Simulation summary

According to RPA@r²SCAN, YC (P-6m2) has an energy difference ΔE with respect to the Cmcm phase of 299.2 meV per atom.

According to LDA (VWN), ScSi₂ (I4/mmm) (remark: doubtful: it includes the strain energy of another functional's geometry) has an energy difference ΔE with respect to the Cmcm phase of 242.0 meV per atom.